PbHg(BO3)2 (space group R-3) by DFT-HSE06 -> theoretical VBM–CBM gap 2.12 eV
cubic antiperovskite AuCa$_3$N, compare: mixture by BEEF-vdW against the same mixture -> reaction energy for formation from competing phases with the BEEF-vdW functional 7 meV/atom
Cs$_2$PdPt$_2$S$_4$ (space group Cmcm, No. 63), (100) surface by r2SCAN+rVV10 -> γ$_{surf}$ 0.17 J m-2
AlLa$_6$Mg$_{22}$ (space group Fm-3m, No. 225) by DFT-r2SCAN -> total magnetic moment per atom 0.00 μ_B/atom